{"formula": "Pb3Sn3SeS5", "sg": "Cm", "case": "(100) plane strained biaxially by +1.5%", "xc": "vdW-DF3-opt1", "calculated E_gap [eV]": 0.64}